First-principles data

La3YGePTe2 in Pm was studied in r²SCAN, where its mean interatomic distance between lanthanum and its 6 nearest neighbouring atoms equals 3.156 angstrom and its mean interatomic distance between yttrium and its 6 nearest neighbouring atoms equals 3.076 angstrom.

Within r²SCAN, La4GePTe2 in P2/m is found to have a mean interatomic distance between lanthanum and its 6 nearest neighbouring atoms of 3.177 angstrom.

LaY3Te4F4 in P2/m was studied in HSE, where its mean interatomic distance between lanthanum and its 6 nearest neighbouring atoms equals 3.130 angstrom and its mean interatomic distance between yttrium and its 6 nearest neighbouring atoms equals 2.627 angstrom.